Simulation summary

Sn2TaS2 (P63/mmc) by r2SCAN+rVV10 → R(450 nm) 59 %, R(550 nm) 60 %, R(633 nm) 59 %, R(650 nm) 60 %
orthorhombic TaNbNi (Ima2) by r2SCAN → R(450 nm) 53 %, R(550 nm) 60 %, R(633 nm) 61 %, R(650 nm) 62 %
monoclinic Y₃Au₃Zn₈ (C2/m) by r2SCAN → R(450 nm) 55 %, R(550 nm) 58 %, R(633 nm) 65 %, R(650 nm) 66 %
tetragonal Rh₅Zn₄Ge (P4/mmm) by r2SCAN → R(450 nm) 49 %, R(550 nm) 50 %, R(633 nm) 53 %, R(650 nm) 53 %
tetragonal HfCuP₂ (P4/nmm) by r2SCAN → R(450 nm) 48 %, R(550 nm) 50 %, R(633 nm) 54 %, R(650 nm) 55 %
tetragonal ScRuRhSi₂ (I-4m2) by r2SCAN → R(450 nm) 42 %, R(550 nm) 50 %, R(633 nm) 53 %, R(650 nm) 51 %
orthorhombic ScNiSi₂ (Cmcm) by r2SCAN → R(450 nm) 48 %, R(550 nm) 49 %, R(633 nm) 46 %, R(650 nm) 46 %
BaAuGaGe2 (I-4m2) by r2SCAN → R(450 nm) 55 %, R(550 nm) 58 %, R(633 nm) 56 %, R(650 nm) 56 %